Calculations on the gas-phase reaction Hf(CH3O)(MeCp)2(CH3) + HOSiH2OSiH2OH → Hf(OSiH2OSiH2OH)(MeCp)2(CH3) + CH3OH (second reactant: a molecular model of a pair of neighbouring silanols; surface modeled: silica) with ωB97X-D3(BJ) yield a H-O Mayer bond order (longer reacting bond in the second reactant) of 0.93.